With mBEEF, we obtain for Rb2PdCdHgCl8 (Cm) a conduction-band effective mass of 2.80 m_0.

With MACE-MPA-0 (machine-learned potential), we obtain for Nb₅Ru₃ (P4/mmm) (remark: without LO-TO splitting) a maximum zone-center phonon frequency (no LO-TO splitting) of 232 cm⁻¹.

With r2SCAN meta-GGA, we obtain for ScTa₃Zr₂ (P-62m) a ΔEf of 0.25 eV atom⁻¹.

Calculations on AlGaSnI₆ (R3) (+0.5% uniaxial strain along [1-100]) with rVV10 (remark: without LO-TO splitting) yield a maximum zone-center phonon frequency (no LO-TO splitting) of 348 cm⁻¹.

With HSE06 hybrid DFT, we obtain for SrTiP₂O₈ (C2/m) a calculated electronic band gap of 4.35 eV. Experimentally, SrTiP2O8 (phase not stated) has an optical gap of 3.6 eV (UV absorption edge, UV-Vis absorption).

Calculations on CdInPS (R3m) with PET-OMAD-S (machine-learned potential) yield a cell volume per atom of 25.1 Å³/atom.

Calculations on VCu₂ (P6/mmm) with GGA-PBEsol yield a θD from elastic constants of 477.2 K.

Calculations on SnPtS2Te2 (P2/m) (-1.2% uniaxial strain along [100]) with HSE06+D3(BJ) (remark: doubtful: the gap is so narrow that the bands may be crossed or inverted) yield a calculated minimum direct band gap of 0.270 eV.